Simulation summary

[PBEsol, with HSE06's band energies] CuAu-ordered AlCuS2, carriers: holes: hole mobility μ_h along the most favorable axis, calculated with full matrix elements = 68 cm² V⁻¹ s⁻¹, μ_h ⊥ c (tetragonal, trigonal or hexagonal) = 54 cm² V⁻¹ s⁻¹, hole mobility μ_h along the tetragonal, trigonal or hexagonal c axis = 68 cm² V⁻¹ s⁻¹, weighted hole mobility μ_w,h = 97 cm² V⁻¹ s⁻¹, τ_m (holes) = 38 fs, absolute value of the Seebeck coefficient S at p = 10¹⁸ cm⁻³ (p-type, same model) = 520 uV/K